Computed values

Sr₂Ca₃N₁₀ in I4/mmm
functional: r²SCAN
ρ_calc: 3.51 g/cm3
decomposition energy ΔEd (compound minus competing phases): 26 meV atom⁻¹
cohesion energy: 4.44 eV per atom
DOS at the Fermi level: 0.43 per eV per atom

Mn5Fe2S8 in I-4m2
functional: r²SCAN
ρ_calc: 3.37 g/cm3
decomposition energy ΔEd (compound minus competing phases): 31 meV atom⁻¹
cohesion energy: 4.17 eV per atom

Al4Si4C7 in P-3m1
functional: GGA-PBE
ρ_calc: 3.05 g/cm3
decomposition energy ΔEd (compound minus competing phases): 79 meV atom⁻¹
cohesion energy: 5.87 eV per atom

Li₃MoIr₃ in P3m1, spin-unpolarized
functional: r²SCAN
ρ_calc: 11.34 g/cm3
cohesion energy: 4.71 eV per atom
DOS at the Fermi level: 0.68 per eV per atom

Tl₂FeS₅ in C2
functional: r²SCAN
ρ_calc: 4.77 g/cm3
decomposition energy ΔEd (compound minus competing phases): 90 meV atom⁻¹
cohesion energy: 3.24 eV per atom

beta-manganese thiogallate
functional: r²SCAN
ρ_calc: 3.52 g/cm3
decomposition energy ΔEd (compound minus competing phases): -12 meV atom⁻¹
cohesion energy: 3.88 eV per atom
expt.: density = 3.54 g/cm³ (β, quenched from 950-1000 C, X-ray density)

CaIr₄Ga₄ in Imm2
functional: r²SCAN
ρ_calc: 12.10 g/cm3
decomposition energy ΔEd (compound minus competing phases): 181 meV atom⁻¹
cohesion energy: 5.06 eV per atom
DOS at the Fermi level: 0.41 per eV per atom

MnRhO₃ in Cc
functional: r2SCAN+U
ρ_calc: 6.55 g/cm3
decomposition energy ΔEd (compound minus competing phases): 18 meV atom⁻¹
DOS at the Fermi level: 0.07 per eV per atom